First-principles data

the reaction RhCl(CO)2* + Si* → Rh(CO)2* + SiCl* on Si-terminated MnP-type RhSi(011) (axes b < a < c) precovered with 12.6 Si per nm², 1.58 nm² cell
functional: rev-vdW-DF2
remark: this method missed its lab check on clean surfaces' barriers; the search may have missed a lower arrangement of the layer
transition-state destabilisation relative to the clean surface, both energies referenced to the gas (positive = less stable): 0.59 eV

surface reaction SiH$_3$CH$_3$(ads) → SiH$_2$CH$_3$(ads) + H(ads) on Ni/Si-terminated NiSi(111) initially covered with 6.9 Cl adatoms per nm², A = 1.16 nm²
functional: optB88-vdW//rev-vdW-DF2
remark: the same calculation in rev-vdW-DF2 missed its lab check on clean surfaces' barriers; the saddle has no imaginary mode on a rigid slab; the surface itself rearranges; it binds differently on the clean surface
transition-state destabilisation relative to the clean surface, both energies referenced to the gas (positive = less stable): 0.32 eV

reaction H2* → 2 H* on Si-terminated CoSi2(111) precovered with 10.8 H per nm², A = 1.12 nm²
functional: rev-vdW-DF2
remark: this method missed its lab check on clean surfaces' barriers; the clean surface's value is doubtful; it binds differently on the clean surface
transition-state destabilisation relative to the clean surface, both energies referenced to the gas (positive = less stable): 0.36 eV

elementary step AlH(CH$_3$)$_2$* → Al(CH$_3$)$_2$* + H* on the Al/Ni-terminated NiAl(110) surface precovered by 2.4 acac nm⁻², 1.64 nm² cell, acac: acetylacetonate
functional: RPBE//rev-vdW-DF2
remark: the clean surface's cell may differ in width
transition-state destabilisation relative to the clean surface, both energies referenced to the gas (positive = less stable): 0.67 eV

reaction RuCl2(CO)3* → RuCl2(CO)2* + CO* on Ru/Si-terminated CsCl-type RuSi(110) precovered with 4.1 I per nm², A = 0.97 nm²
functional: r²SCAN+rVV10//rev-vdW-DF2
remark: the same calculation in rev-vdW-DF2 missed its lab check on clean surfaces' barriers; it binds differently on the clean surface
transition-state destabilisation relative to the clean surface, both energies referenced to the gas (positive = less stable): 2.66 eV

surface reaction HCOOH* → CHOH* + O* on the (111) face of iridium at an initial methylcyclopentadienyl (MeCp) coverage of 1.9 nm⁻², A = 1.61 nm²
functional: r²SCAN+rVV10//rev-vdW-DF2
remark: the same calculation in rev-vdW-DF2 missed its lab check on clean surfaces' barriers; the clean surface's cell may differ in width
transition-state destabilisation relative to the clean surface, both energies referenced to the gas (positive = less stable): -0.05 eV

dissociation of adsorbed RhCl(CO)$_2$ into adsorbed Rh(CO)$_2$ and Cl on CH$_3$CH(CH$_2$)CH$_3$-precovered Al/Rh-terminated RhAl(110) (3.0 CH$_3$CH(CH$_2$)CH$_3$/nm²), A = 1.01 nm²
functional: optB88-vdW//rev-vdW-DF2
remark: the same calculation in rev-vdW-DF2 missed its lab check on clean surfaces' barriers; the clean surface's value is doubtful
transition-state destabilisation relative to the clean surface, both energies referenced to the gas (positive = less stable): 0.02 eV

reaction H2* → 2 H* on Ni-terminated δ-Ni2Si(100) (axes b < a < c) precovered with 13.4 Si per nm², A = 1.05 nm²
functional: r²SCAN+rVV10//rev-vdW-DF2
remark: the same calculation in rev-vdW-DF2 missed its lab check on clean surfaces' barriers; it binds differently on the clean surface
transition-state destabilisation relative to the clean surface, both energies referenced to the gas (positive = less stable): 0.90 eV

the reaction CH3CH2I* → C2H5* + I* on Mo(110) precovered with 5.3 I per nm², 1.12 nm² cell
functional: RPBE//rev-vdW-DF2
transition-state destabilisation relative to the clean surface, both energies referenced to the gas (positive = less stable): 1.54 eV

reaction Ru(CH3)Cp(CO)2* → Ru(CH3)(CO)2* + (Cp)* on Ru(0001) precovered with 7.5 NH per nm², A = 1.59 nm²
functional: r²SCAN+rVV10//rev-vdW-DF2
remark: the same calculation in rev-vdW-DF2 missed its lab check on clean surfaces' barriers; the layer has a lower arrangement that the search missed; DFT didn't follow the whole path; an earlier saddle may be higher; the clean surface's value is doubtful; it binds differently on the clean surface
transition-state destabilisation relative to the clean surface, both energies referenced to the gas (positive = less stable): 1.57 eV

the reaction RuF5* → RuF4* + F* on Al-terminated RuAl(100) precovered with 2.8 CH3CH(CH2)CH3 per nm², 1.07 nm² cell
functional: optB88-vdW//rev-vdW-DF2
remark: the same calculation in rev-vdW-DF2 missed its lab check on clean surfaces' barriers
transition-state destabilisation relative to the clean surface, both energies referenced to the gas (positive = less stable): 0.35 eV

Al(C$_2$H$_5$)$_3$* → Al(C$_2$H$_5$)$_2$* + C$_2$H$_5$* on Br-precovered (6.9 nm⁻²) Al/Sc-terminated Al$_3$Sc(111), A = 1.16 nm²
functional: RPBE//rev-vdW-DF2
remark: it binds differently on the clean surface
transition-state destabilisation relative to the clean surface, both energies referenced to the gas (positive = less stable): 1.31 eV